With r²SCAN, we obtain for the (100) face of melilite-type CuBa2Ge2O7 (12.7-Å-thick slab) an ionization energy of 4.12 eV.

With r2SCAN+rVV10, we obtain for a sheet of SrThBr6 (space group Pmma) (1 layer) an ionization energy of 6.97 eV.